Formula	System	Functional	Remark	Result
non-crystalline In–Ga–Zn oxide with [In]:[Ga]:[Zn] = 3:2:1	O atom (of a hydroxyl; neighbours Zn at 2.03 Å (which has 4 O), In at 2.23 Å (5 O), In at 2.24 Å (6 O); H at 0.969 Å; 0.97 Å from the defect) at interstitial H (charge +1; as a hydroxyl; nearest metals Zn at 2.3 Å, In at 2.4 Å, In at 2.6 Å, In at 2.7 Å and In at 3.5 Å), 1 eV broadening, energy scale calibrated to ZnO's measured peak	r2SCAN with half a core hole	not checked against measurements; a learned potential made the glass	maximum cross-section σ_max of the 1st of 4 O K-edge absorption peaks 0.82 Mb; O K-edge XAS intensity at the top of peak 2 of 4 (as a cross section) 0.73 Mb; O K-edge XAS peak height (absolute cross section, 3rd of 4 peaks) 1.35 Mb; O K-edge XAS peak cross-section (peak 4 of 4) 1.08 Mb
amorphous InGaZnO4 of low density (4.75 g/cm³)	O atom (neighbours Zn at 1.99 Å (which has 4 O), In at 2.03 Å (5 O), In at 2.08 Å (5 O)), defect-free, quenched sample 7, 1 eV broadening, energy scale calibrated to ZnO's measured peak	LAK with a full core hole on r2SCAN geometries	not checked against measurements; a learned potential made the glass	maximum cross-section σ_max of the 1st of 3 O K-edge absorption peaks 0.93 Mb; O K-edge XAS intensity at the top of peak 2 of 3 (as a cross section) 0.54 Mb; O K-edge XAS peak height (absolute cross section, 3rd of 3 peaks) 0.36 Mb
amorphous gallium-zinc oxide (5:1 Ga:Zn)	O atom (neighbours Ga at 1.87 Å (which has 4 O), Ga at 1.89 Å (4 O), Ga at 1.91 Å (4 O)), defect-free, quenched sample 6, 1 eV broadening, energy scale calibrated to ZnO's measured peak	r2SCAN with half a core hole	not checked against measurements; a learned potential made the glass	maximum cross-section σ_max of the 1st of 2 O K-edge absorption peaks 1.37 Mb; O K-edge XAS intensity at the top of peak 2 of 2 (as a cross section) 0.67 Mb
non-crystalline In–Ga–Zn oxide with [In]:[Ga]:[Zn] = 1:3:2	O atom (neighbours Ga at 1.83 Å (which has 4 O), Ga at 1.90 Å (4 O), In at 2.26 Å (6 O)), defect-free, quenched sample 7, 1 eV broadening, energy scale calibrated to ZnO's measured peak	r2SCAN with half a core hole	not checked against measurements; a learned potential made the glass	maximum cross-section σ_max of the 1st of 4 O K-edge absorption peaks 1.14 Mb; O K-edge XAS intensity at the top of peak 2 of 4 (as a cross section) 1.13 Mb; O K-edge XAS peak height (absolute cross section, 3rd of 4 peaks) 0.86 Mb; O K-edge XAS peak cross-section (peak 4 of 4) 0.42 Mb
amorphous indium-gallium oxide (3:1 In:Ga)	O atom (neighbours Ga at 1.94 Å (which has 5 O), In at 2.17 Å (6 O), In at 2.26 Å (5 O), In at 2.26 Å (5 O)), defect-free, quenched sample 8, 1 eV broadening, energy scale calibrated to ZnO's measured peak	r2SCAN with half a core hole	not checked against measurements; a learned potential made the glass	maximum cross-section σ_max of the 1st of 4 O K-edge absorption peaks 1.12 Mb; O K-edge XAS intensity at the top of peak 2 of 4 (as a cross section) 0.91 Mb; O K-edge XAS peak height (absolute cross section, 3rd of 4 peaks) 0.91 Mb; O K-edge XAS peak cross-section (peak 4 of 4) 0.49 Mb
non-crystalline In–Ga–Zn oxide with [In]:[Ga]:[Zn] = 1:2:1	O atom (of a hydroxyl; neighbours Ga at 1.89 Å (which has 5 O), Zn at 2.00 Å (4 O); H at 0.976 Å; 0.98 Å from the defect) at interstitial H (charge +1; as a hydroxyl; nearest metals Ga at 2.4 Å, Zn at 2.6 Å, Ga at 2.7 Å, Ga at 3.3 Å and In at 3.4 Å), 1 eV broadening, energy scale calibrated to ZnO's measured peak	r2SCAN with a full core hole	not checked against measurements; a learned potential made the glass	height of the only peak in the O K-edge absorption cross-section 1.75 Mb
amorphous indium-zinc oxide (1:2 In:Zn)	O atom (neighbours Zn at 2.00 Å (which has 4 O), Zn at 2.01 Å (4 O), Zn at 2.06 Å (4 O), In at 2.06 Å (4 O); 2.26 Å from the defect) at an O vacancy (charge +2; the missing O was bonded to 2 In and 2 Zn; nearest metals Zn at 2.2 Å, In at 2.5 Å, In at 2.6 Å, Zn at 2.7 Å and Zn at 3.1 Å), 1 eV broadening, energy scale calibrated to ZnO's measured peak	r2SCAN with a full core hole	not checked against measurements; a learned potential made the glass	maximum cross-section σ_max of the 1st of 2 O K-edge absorption peaks 1.23 Mb; O K-edge XAS intensity at the top of peak 2 of 2 (as a cross section) 0.51 Mb
amorphous Ga-Zn oxide (Ga:Zn = 1:2)	O atom (neighbours Ga at 1.86 Å (which has 4 O), Zn at 2.01 Å (4 O), Zn at 2.01 Å (4 O), Zn at 2.18 Å (4 O); 2.73 Å from the defect) at an O vacancy (charge +2; the missing O was bonded to 4 Zn; nearest metals Zn at 2.1 Å, Zn at 2.4 Å, Zn at 2.5 Å, Zn at 2.9 Å and Ga at 3.0 Å), 1 eV broadening, energy scale calibrated to ZnO's measured peak	r2SCAN with half a core hole	not checked against measurements; a learned potential made the glass; includes a lasting rearrangement of the glass	maximum cross-section σ_max of the 1st of 2 O K-edge absorption peaks 0.98 Mb; O K-edge XAS intensity at the top of peak 2 of 2 (as a cross section) 1.47 Mb
amorphous In-Ga oxide (In:Ga = 1:2)	O atom (neighbours Ga at 1.98 Å (which has 6 O), In at 2.12 Å (5 O), In at 2.12 Å (5 O), Ga at 2.34 Å (5 O)), defect-free, quenched sample 2, 1 eV broadening, energy scale calibrated to ZnO's measured peak	r2SCAN with a full core hole	not checked against measurements; a learned potential made the glass	maximum cross-section σ_max of the 1st of 3 O K-edge absorption peaks 0.72 Mb; O K-edge XAS intensity at the top of peak 2 of 3 (as a cross section) 0.82 Mb; O K-edge XAS peak height (absolute cross section, 3rd of 3 peaks) 0.87 Mb